Formula; Case; Functional; Remark; Result
4H-SiC; Pt on the Si site, 4H polytype, hexagonal silicon site, q = -1, 3 unpaired spins, without phonon-carrier scattering, defect density 1e20 cm⁻³; HSE06 (partly with r2SCAN force constants) + T-matrix and Boltzmann transport; "the same calculation in r2SCAN missed its lab check on dopants that give free carriers; leaves out scattering by the defect's spin or reorientation; from a small supercell, whose images affect the defect strongly"; "average phonon-defect scattering rate at 2 THz due to the mass difference only 4.2 ns⁻¹; average phonon-defect scattering rate at 3 THz due to the mass difference only 54 ns⁻¹; average phonon-defect scattering rate at 4 THz due to the mass difference only 750 ns⁻¹; average phonon-defect scattering rate at 6 THz due to the mass difference only 140 ns⁻¹; average phonon-defect scattering rate at 8 THz due to the mass difference only 63 ns⁻¹; average phonon-defect scattering rate at 12 THz due to the mass difference only 69 ns⁻¹"
β-Ga2O3; Zr on the Ga site, octahedral Ga position, defect charge +1, N_defect = 1 x 10^20 cm^-3, carrier scattering of phonons omitted; HSE06 (partly with r2SCAN force constants) + T-matrix and Boltzmann transport; the same calculation in r2SCAN missed its lab check on dopants that give free carriers; "average phonon-defect scattering rate at 1.5 THz due to the mass difference only 0.044 ns⁻¹; average phonon-defect scattering rate at 2 THz due to the mass difference only 0.18 ns⁻¹; average phonon-defect scattering rate at 3 THz due to the mass difference only 1.3 ns⁻¹; average phonon-defect scattering rate at 4 THz due to the mass difference only 8.5 ns⁻¹; average phonon-defect scattering rate at 6 THz due to the mass difference only 5.6 ns⁻¹"